Computed values

compound  space group  functional  result
CaAu2  Fd-3m, #227  r2SCAN  density 11.32 g/cm³; cohesive energy 3.63 eV/atom; states at Fermi level 0.548 per eV per atom
Rb2BiH  Cmcm  G0W0 from r2SCAN (with r2SCAN's spin-orbit coupling added)  theoretical least direct gap by G0W0 with spin-orbit coupling 1.75 eV; theoretical excess of the least direct gap over the band gap by G0W0 with spin-orbit coupling 0.05 eV